Simulation summary

At the a fit to the RPA's screening (on r2SCAN's bands) level, Rb3Y2(AsO4)3 (space group C2) shows an inverse range of the screening of 1.36 Å⁻¹.

According to r²SCAN, Cu<sub>2</sub>Sc<sub>3</sub>S<sub>3</sub> (space group I4/mmm, #139) has an energy of formation of -1.43 eV per atom.